Simulation summary

In$_2$PdCa(0 0 1) slab (space group Cmcm), 11.6 Å film
functional: MACE-MPA-0 (machine-learned potential)
surface energy γ: 0.9 J/m²

ZnScY$_2$(1 1 0) slab (space group P4mm), 9.7 Å film
functional: DFT-PBEsol
E$_{vac}$ − E$_F$: 3.2 eV

Ag$_4$RhSc$_5$(1 0 1) slab (space group P4/mmm), 13.0 Å film
functional: MACE-MPA-0 (machine-learned potential)
surface energy γ: 1.2 J/m²

D022 titanium trialuminide, Sb$_{Ti}$, 20% Sb
functional: DFT (r2SCAN)
a: 3.945 Å
length of lattice vector c: 8.370 Å
avg. dopant–NN distance (12 neighbors): 2.938 Å
ΔV$_{atom}$/V$_{atom}$: 4.038 %

NbPO5 (space group P4/nmm), V substituting for Nb, 1 in 4
functional: revTPSS
remark: doubtful: it includes the strain energy of another functional's geometry
ΔE$_{sub}$: 2.2 eV

Nb$_2$TaC$_2$(11$\bar{2}$0) slab (space group R$\bar{3}$m), 4.7 Å film
functional: DFT (r2SCAN)
mean nearest-neighbour (NN) spacing: 2.071 Å
extent of the slab's atomic coordinates along the surface normal: 3.064 Å
separation of the closest pair of atoms: 2.009 Å

Al$_2$CuMo (space group P4/mmm)
functional: DFT-PBEsol
N(E) within ~0.4 eV of E$_F$: 0.561 states/eV per atom
spin polarization ratio near the Fermi energy: 2.88 %
G$_H$: 80.60 GPa
E$_{Hill}$: 207.4 GPa
second-order elastic constant C$_{11}$: 221.6 GPa
second-order elastic constant C$_{12}$: 135.8 GPa

TiHf$_3$S$_8$ (space group R$\bar{3}$m), two-dimensional structure, 3 layers
functional: rVV10
theoretical bandgap: 0.7 eV